Fm-3m Al(111) on C2/m SrBi2O4(100), fit 2; r2SCAN+rVV10; smallest cross-interface atomic separation: 1.82 Å; interface dipole: 1.46 eV
Fm-3m Pt(110) on I4/mmm La2O2Te(103); r2SCAN+rVV10; smallest cross-interface atomic separation: 2.08 Å; interface dipole: 1.94 eV